At the DFT (PBE) level, delafossite AuAlO2 in R-3m shows a conduction-band effective mass of 0.52 m_e. At the DFT (PBEsol) level, LaAs3O9 in C2221 shows a conduction-band effective mass of 0.65 m_e. According to DFT-LDA, monoclinic Bi4S3Te3 in Cm ((100) plane strained biaxially by +0.8%) has a conduction-band effective mass of 0.35 m_e. At the DFT (PBEsol) level, MgZn7O8 in Cm (+3% uniaxial strain along [100], other dimensions held) shows a conduction-band effective mass of 0.15 m_e.